Q: What does r²SCAN give for an O atom (bonded to 1 In and 3 Zn; 3.16 Å from the defect) at interstitial H (charge +1; as a hydroxyl; nearest metals Zn at 2.3 Å, In at 2.5 Å, In at 2.6 Å, In at 2.8 Å and In at 2.9 Å) in amorphous In-Zn-O with In:Zn = 1:2 (remark: not checked against measurements; a learned potential made the glass; without the cell's charged background, about 0.2 eV higher per unit of positive charge; with the core hole its sign may differ)?
A: The initial-state O 1s core-level binding energy shift relative to the O average in the defect-free film is 0.20 eV and the ΔEB(O 1s, initial state) with respect to the same site in the defect-free cell is 0.17 eV.

Task: estimate the RPBE on r2SCAN geometries result for vacancy-mediated migration of germanium in W2C (space group P-31m) (on W's site, paired with a vacancy of W) (remark: the same calculation in r2SCAN missed its lab check).
Answer: activation energy of diffusion at a fixed vacancy concentration 1.79 eV

Q: What does DD-r2SCAN give for O on N's site in Si2N2O (space group Cmc21) (net spin 0 μB at charge +1 and 1 μB at charge 0) (remark: one charge is never the lowest (negative U); one vibration describes it poorly; from an extrapolated curve; such values missed their lab check)?
A: The Huang–Rhys factor for lattice relaxation after the charge-state change +1 → 0, evaluated in charge state 0 is 68.

Q: What does HSE give for vanadium (V, which isn't a vacancy) on Si's site next to a vacancy of C in 4H-SiC (space group P63mc) (in its lowest form at each charge) (remark: the spin is unsure; not checked against measurements)?
A: The thermodynamic transition level ε(0/-1) relative to the valence band maximum at a hydrostatic volumetric strain of +1.5% is 1.766 eV, the (0/-1) charge transition level above the VBM at -2% biaxial strain in the (001) plane is 1.845 eV, the (0/-1) charge transition level above the VBM at +2% biaxial strain in the (001) plane is 1.531 eV, the Fermi level above EV at which the stable charge state changes between 0 and -1, for the lowest-energy defect orientation at -1% strain under uniaxial stress along [100] is 1.786 eV and the Fermi level above EV at which the stable charge state changes between 0 and -1, for the lowest-energy defect orientation at +1% strain under uniaxial stress along [100] is 1.734 eV.

Q: What does optB88-vdW//rev-vdW-DF2 give for the reaction AlI3* → AlI2* + I* on Al/Rh-terminated RhAl(110) precovered with 3.0 PF3 per nm² (1.01 nm² cell) (remark: the same calculation in rev-vdW-DF2 missed its lab check on clean surfaces' barriers; a bond is so stretched that an adsorbate may be little more than its pieces; an adsorbed state may be short-lived; it may split as it lands; the layer rearranges into a higher form than its reference, and a lower one may exist; no saddle, as the path falls straight to the products)?
A: The ΔE_max of the proposed path vs. adsorbed reactant is 0.12 eV.

Q: What does RPBE//r2SCAN+rVV10 give for the reaction O-H* + Si2Cl6 → O-Si(SiCl3)Cl2* + HCl (first ligand exchange; SiCl3 = trichlorosilyl) on bixbyite-structure In2O3(111) surface hydroxylated with 3.4 bridge-bonded OH per nm² (1.78 nm² cell) (remark: not checked against measurements; a more strongly bound state lies off this path)?
A: The E_ads of the unreacted molecule (negative = bound) is 0.20 eV.

Q: What does optB88-vdW//rev-vdW-DF2 give for the reaction TiF4* → TiF3* + F* on Al-terminated γ-TiAl(110) precovered with 6.6 C2H5 per nm² (1.37 nm² cell) (remark: the same calculation in rev-vdW-DF2 missed its lab check on clean surfaces' barriers; the surface itself rearranges; the layer rearranges into a higher form than its reference, and a lower one may exist; may include a further rebuilding of the surface)?
A: The activation energy from the adsorbed reactant is 0.16 eV and the transition-state destabilization relative to the clean surface, both energies referenced to the gas (positive = less stable) is 1.54 eV.

Task: estimate the PBEsol + Landauer transport result for Mg substituting for Al at the Σ11 (113)[1-10] symmetric tilt grain boundary of L1₂ Al3Sc (1.81 solute atoms per nm²) (remark: the same calculation in r2SCAN missed its lab check on pure metals' clean boundaries; may not be converged).
Answer: change in specific resistance relative to the clean grain boundary -0.070 fΩ m², resistance-area product 1.65 fΩ m², mean electron reflection probability 48.6 % and specific Landauer conductance (per unit area) 0.2953 ×10¹⁵ S/m²

Task: estimate the optB88-vdW//rev-vdW-DF2 result for the reaction Rh(Me-amd)(CO)2* → Rh(Me-amd)(CO)* + CO* on Rh(111) precovered with 5.1 C2H5 per nm² (1.57 nm² cell, Me-amd: N,N'-dimethylacetamidinate) (remark: the same calculation in rev-vdW-DF2 missed its lab check on clean surfaces' barriers; any barrier to entering the layer is left out).
Answer: transition-state level on the energy profile, with the gas-phase reactant as zero -1.48 eV

Task: estimate the r2SCAN molecular dynamics result for the recoil ejection of W from the surface of initially clean W(110) with 7.1 H atoms added per nm² (kick along the outward normal to the W atom, which has 10 W-W and 3 W-H bonds to the surface and lies 1.07 Å below the highest atom, 0.85 nm² cell at 0 K) (remark: this method missed its lab check on differences between elements' cohesive energies; the free atom's calculated spin isn't the real one's; it probably has to squeeze past another atom).
Answer: Eth for recoil ejection 10.9 eV and recoil threshold energy normalised by the frozen-atom removal energy 1.07

Task: estimate the r2SCAN on HSE06 geometries result for an arsenic-on-germanium substitution complexed with a hydrogen interstitial in tetragonal GeO2 (charge +1, spin 1/2, about C1 symmetry, nucleus: O with 2 Ge at 1.87 to 1.90 Å and 1 As at 1.97 Å, 1.97 Å from the atom with the most spin) (remark: this charge is never the stable one; in a test radical the isotropic part was over 25% off the all-electron value).
Answer: ¹⁷O hyperfine coupling (Axx + Ayy + Azz)/3 -110 MHz and ¹⁷O anisotropic hfi parameter (A∥ − a)/2 -12.7 MHz

Task: estimate the HSE06 on r2SCAN geometries result for an O atom (bonded to 2 In and 2 Zn at 1.94 to 2.17 Å) in amorphous In-Ga-Zn oxide (In:Ga:Zn = 2:1:2) (defect-free, quenched sample 5) (remark: such values missed their lab check; a learned potential made the glass).
Answer: ¹⁷O quadrupolar coupling constant C_Q -1.86 MHz

Q: What does r2SCAN+rVV10 give for the etch step (*O)3SiCl + HF(g) + NH3(g) → (*O)2SiClF + *OH + NH3(g) (HF breaking the Si-O back bond, with NH3 as the proton's relay) on Cl-terminated α-cristobalite SiO2(101) (4.9 Cl nm⁻²) (1.63 nm² cell) (remark: this method missed its lab check on barriers)?
A: The activation barrier relative to the adsorbed reactants is 0.66 eV, the ΔE‡ measured from the separated reactants is -0.40 eV and the Ea,rev (from adsorbed products) is 0.20 eV.

Q: What does ωB97M-V//r2SCAN+rVV10 give for the ligand transfer F* + SiCl4 → Cl* + SiFCl3, which hands Cl to a top Hf atom (originally bonded to 6 F; already with 1 Cl in place of as many F) on (100) HfF4 surface (1.52 nm² cell) (remark: r2SCAN+rVV10 missed its lab check on barriers)?
A: The activation barrier relative to the adsorbed state is 0.88 eV, the energy of the TS referenced to the separated reactants is 0.27 eV, the reverse activation barrier relative to the adsorbed products is 0.84 eV and the overall barrier height with desorption, max(Ej − Ei) for state j after state i is 0.88 eV.

Task: estimate the binary-encounter-Bethe (BEB) theory on G0W0 levels//ωB97X-D3(BJ) result for gaseous AlMe2(NMe3) (name: dimethyl(trimethylamine)aluminium) (remark: this method missed its lab check).
Answer: maximum total electron ionization cross section σ_max 22.2 Å²

Q: What does PBEsol on HSE06 geometries give for C on Al's site next to Zr on Al's site in alpha-Al2O3 (space group R-3c) (charge -1, spin 1/2, about C1 symmetry, nucleus: Zr with 7 O at 1.91 to 2.82 Å and 1 C at 2.24 Å, part of the defect, 2.24 Å from the atom with the most spin) (remark: this charge is never the stable one; the isotropic part is numerically unsure by about 3 MHz; the isotropic part lacks core polarization)?
A: The ⁹¹Zr isotropic hyperfine coupling constant is -10.0 MHz.

Q: What does r²SCAN give for a platinum-on-rhodium substitution in RhSi (space group Pnma) (remark: not checked against measurements)?
A: The Pt impurity formation energy, referenced to bulk Pt and bulk Rh is 0.15 eV.

Q: What does a mean-field microkinetic model on RPBE//rev-vdW-DF2 (worse than guessing on published processes) give for the Cp2MoH2/purge/H2O/purge sequence for thermal ALD of Mo on Mo(111) (doses: 10 Pa for 2 s then 100 Pa for 10 s, with 5 s purges) (remark: this model missed its lab check; the precursor already loosens a ligand as it lands; the model has no sink for the precursor's carbon, so any that stays limits growth; saturation is unsure, as dense layers rebuild the surface; self-limited growth)?
A: The net areal density of Mo atoms added per cycle at 300 °C is 1.7 atoms/nm² and the net areal density of Mo atoms added per cycle at 400 °C is 1.8 atoms/nm².

Q: What does PBEsol on r2SCAN geometries give for vacancy-mediated migration of iridium in Al (space group Fm-3m) (on Al's site, paired with a vacancy of Al) (remark: the same calculation in r2SCAN missed its lab check on differences between solutes)?
A: The activation energy of diffusion with equilibrium vacancies is 2.25 eV and the activation energy of diffusion at a fixed vacancy concentration is 1.56 eV.

Q: What does r²SCAN give for a carbon-on-silicon substitution complexed with a silicon vacancy in zinc-blende Si0.5Ge0.5 (an ordered alloy, charge -1, Cs symmetry, local vibrational mode: the 3rd highest of 3) (remark: the ground state's spin is unsure; a nearby empty level may soften the modes too much; the cell may be too small)?
A: The harmonic frequency is 501 1/cm, the harmonic frequency calculated in the 64-atom host supercell with one k-point is 529 1/cm and the harmonic frequency with ¹³C substituted for ¹²C at the defect C atom is 483 1/cm.

Task: estimate the r²SCAN result for an O atom (bonded to 2 In and 1 Ga; 3.68 Å from the defect) at an O vacancy holding one H (charge -1; as H on metal; the missing O was bonded to 4 In; nearest metals In at 1.9 Å, In at 1.9 Å, In at 2.2 Å, In at 2.7 Å and In at 3.9 Å) in amorphous oxide with a metal composition of In:Ga:Zn = 4:1:1 (remark: such values missed their lab check; a learned potential made the glass; it may ionize in a larger cell; metals trap two of the electrons, and in HSE06 such forms are almost never as stable as charge +1).
Answer: ¹⁷O quadrupolar coupling constant C_Q 5.89 MHz and asymmetry parameter η of the electric field gradient tensor 0.51

Task: estimate the PBEsol ΔSCF on HSE06 geometries result for an O atom (bonded to 1 S at 1.71 Å, 1 Al at 1.84 Å and 1 In at 2.15 Å; bonded to the added S; at the interface) at an O vacancy with added S (charge +2; 0.7 Å into the amorphous InGaZnO4 from the interface) in a stack of amorphous InGaZnO4 with an amorphous Al2O3 overlayer (remark: atoms' shifts narrowly missed their lab check; one small model of the interface; includes a wider rearrangement of the stack; atoms move off their sites).
Answer: core-level O 1s binding-energy shift (relative to the mean line inside the atom's own layer without the defect) 1.31 eV, initial-state part of the O 1s shift (relative to the mean line inside the atom's own layer without the defect) 2.26 eV and final-state (screening) part of the O 1s shift (relative to the mean line inside the atom's own layer without the defect) -0.95 eV

Q: What does transition-state theory on r2SCAN+rVV10 give for the reaction S-S + H2O → S-OH + H-S of one molecule with one S-S bond in non-crystalline GeS2 (at one 2.05 Å bond picked for a low product, with the attacked S bonded to 2 S, and the leaving S to 1 S and 1 Ge at an angle of 98° to the bond) (remark: not checked against measurements; a learned potential made the glass; no tunnelling or back reaction)?
A: The log₁₀(k0/s⁻¹) at 900 °C, with the zero-point term absorbed into the prefactor k0 is 11.0.

Q: What does r²SCAN give for a boron-on-gallium substitution complexed with an oxygen-on-nitrogen substitution in wurtzite GaN (space group P63mc) (charge +1, Cs symmetry, local vibrational mode: the 7th highest of 10, in a phonon gap)?
A: The fractional contribution to the mode's kinetic energy from the larger contributor of 2 nitrogen atoms 1.53 Å from the defect's boron is 0.26, the fraction of the mode's kinetic energy on an N atom 1.53 Å from the defect's B (smaller fraction of 2 such atoms) is 0.25, the fractional contribution of the defect's boron atom to the kinetic energy of the mode is 0.20 and the fraction of the mode's kinetic energy on one N atom 1.54 Å from the defect B atom is 0.12.

Q: What does PBEsol on HSE06 geometries give for a nitrogen-on-oxygen substitution complexed with a silicon-on-hafnium substitution in polar orthorhombic HfO2 (space group Pca21) (charge 0, spin 1/2, on the O site with 3 Hf at a mean 2.10 Å, about C1 symmetry, nucleus: Hf with 6 O at 2.11 to 2.29 Å and 1 N at 2.29 Å, 2.29 Å from the atom with the most spin) (remark: this charge is never the stable one; the electron may be partly the host's own)?
A: The Voronoi atomic spin population ρ is -0.006 electrons.

Task: estimate the r2SCAN + defect scattering theory result for a nitrogen interstitial complexed with a scandium vacancy in Al2Sc (space group Fd-3m) (in a hole beside the vacant site) (remark: not checked against measurements).
Answer: specific residual resistivity (dilute limit) 45.6 μΩ cm per at.%

Q: What does r2SCAN+rVV10 give for polar orthorhombic (Pca21) Hf0.5Zr0.5O2 with Se on 6.25% of the anion sites (stress-free, one quasi-random Hf16Zr16O60Se4 cell)?
A: The average Born effective charge of Hf is 5.24 e, the average Born effective charge of Zr is 5.35 e, the average Born effective charge of O is -2.70 e and the average Born effective charge of Se is -1.84 e.

Q: What does r2SCAN+rVV10 give for a 5-atom Zn cluster on TiN(111), with a full layer of NH in the places of the next N (unreacted with the surface) (remark: this method missed its lab check; an idealized termination)?
A: The energy change on going from the flat-lying to the heaped or upright form is -0.91 eV.

Q: What does rev-vdW-DF2 give for COOH(ads) → CO(ads) + OH(ads) on mixed-terminated (Al/Ru) RuAl(110) (remark: this method missed its lab check; the saddle is mainly another motion than the bond's breaking)?
A: The activation energy from the adsorbed reactant is 0.41 eV.

Q: What does r2SCAN on HSE06 geometries give for a silver-on-gallium substitution in zinc-blende GaAs (charge -1, spin 1/2, about C1 symmetry, nucleus: As with 3 Ga at 2.40 to 2.44 Å and 1 Ag at 2.51 Å, 4.06 Å from the atom with the most spin) (remark: sensitive to the k-mesh)?
A: The ⁷⁵As NQCC is -66.0 MHz and the Voronoi atomic spin population ρ is 0.088 electrons.

Task: estimate the binary-encounter-Bethe (BEB) theory on G0W0 levels//ωB97X-D3(BJ) result for gaseous Zr(NH2)(NMe2) (name: amido(dimethylamido)zirconium) (remark: not checked against measurements; a ground state's spin is unsure; spin-contaminated).
Answer: maximum total electron ionization cross section σ_max 18.5 Å² and incident electron energy at maximum ionization cross section 65 eV

Task: estimate the HSE06 on r2SCAN geometries result for a Ga atom (bonded to 4 O; to 5 O without the defect; 3.16 Å from the defect) at interstitial H (charge +1; as a hydroxyl; nearest metals Ga at 2.3 Å, Ga at 2.5 Å, Ga at 2.5 Å, Ga at 2.7 Å and Ga at 3.2 Å) in amorphous In-Ga-O with In:Ga = 1:5 (remark: such values missed their lab check; a learned potential made the glass).
Answer: ⁷¹Ga quadrupolar coupling constant C_Q -24.7 MHz